DFT results

| Formula | Symmetry | System | Theory | Remark | Result | lab value |
|---|---|---|---|---|---|---|
| Zr₂Hf₂Si₄Se₃S | Cm, No. 8 | point defect Ga(Si), substitution level 1/16 | PET-OMat-S (machine-learned potential) | - | substitutional energy 0.5 eV | - |
| TiO₂ (titania) | P6₄22, No. 181 | - | DFT-r2SCAN | - | calculated widest gap in the density of states around E_F 3.900 eV; calculated HOMO-LUMO gap 3.900 eV | TiO2 (phase not stated): band gap = 3.2 eV (pure) |
| Cu₄I₃Br | P4̄3m, No. 215 | - | PET-MAD-S 1.6 (machine-learned potential) | - | formation energy per atom -0.3 eV atom⁻¹ | - |
| H₆AlO₄Cl | C2/c, No. 15 | point defect Se(Cl), substitution level 1/4 | PBE+D3(BJ) | - | total spin magnetic moment of the cell 1 μB; maximum spin magnetic moment on a single atom 0.830 μB | - |
| Ga₂AlB₃N₃P₃ | P6̄2m, No. 189 | - | PBE+D3(BJ) | - | Hill shear modulus 45.71 GPa; Young's modulus E in the Hill approximation 115.4 GPa; highest Gamma-point phonon wavenumber of the calculated cell 981.0 cm-1; ΔE_mix vs. P6̄m2 AlBNP and P6̄m2 GaBNP -0.888 meV atom⁻¹; Poisson's ratio from the Hill-averaged bulk and shear moduli 0.262 | - |
| LaSbTe | P4/nmm | (100) surface, 6.5 Å film | DFT-PBEsol | - | surface energy 1.0 J m⁻² | - |
| SnZr₃Si₄S₂O₁₄ | Pm, No. 6 | - | DFT-PBE | doubtful | directional harmonic mean hole mass ⟨1/m_h*⟩⁻¹ 1.530 m_0 | - |
| MnP-type nickel monosilicide | - | - | DFT-PBE | doubtful: it includes the strain energy of another functional's geometry | formation energy per atom -0.5 eV atom⁻¹ | formation enthalpy = -20.6 kcal/mol (298 K) |
| CdHgPCl | R3m | - | PET-MAD-S 1.6+D3(BJ) (machine-learned potential) | - | lowest optical-branch frequency at the BZ center (negative for an imaginary mode) 33.22 cm-1 | - |
| PtBaP | P2₁3, No. 198 | point defect S(P), substitution level 1/8 | r²SCAN+rVV10 | doubtful: it includes the strain energy of another functional's geometry | substitutional energy -0.1 eV | - |
| CoRuMo₂ | P4/mmm, No. 123 | - | DFT-PBEsol | - | cell length a 2.682 Å; lattice constant c 7.477 Å | - |
| Hg₂Y₂Cs₂SeS₅ | Amm2, No. 38 | - | MS2 | doubtful: it includes the strain energy of another functional's geometry | formation energy per atom -1.4 eV atom⁻¹ | - |
| SnSi₃C₂Ge₂(112̄0) | P3m1, No. 156 | 9.1-Å-thick slab | DFT-PBE | - | mean nearest-neighbour distance 2.034 Å; film thickness (nucleus to nucleus) 8.587 Å; shortest interatomic distance 1.797 Å | - |
| CaCu5-type LaCu5 | P6/mmm | Hf substituting for La, 16.7% Hf | DFT-PBEsol | - | density of states N(E) averaged over approximately E_F ± 0.4 eV 0.594 states/eV per atom | - |
| LaSiGeTaO₈(100) | I4̄m2, No. 119 | 3.5-Å-thick slab | SevenNet-l3i5+D3(BJ) (machine-learned potential) | - | surface energy 1.0 J m⁻² | - |
| γ-gallium(II) selenide | - | 2D sheet, 1 layer thick | r²SCAN+D4 | - | electron affinity (EA) 3.5 eV | GaSe (phase not stated): electron affinity = 3.35 eV |